First-principles data

Q: What does DFT (r2SCAN) give for Ga4Co5Mn in C2/m?
A: The average volume per atom is 12 Å³ per atom.

Task: estimate the r²SCAN+rVV10 result for EuSrAs2 in P-62m.
Answer: elongation of the equilibrium morphology 1, equilibrium morphology flatness 1.17, mean specific surface energy of the Wulff polyhedron 0.809 J/m², formation energy of a 5 nm nanoparticle -1.135 eV per atom and sphericity Ψ of the equilibrium particle shape 0.93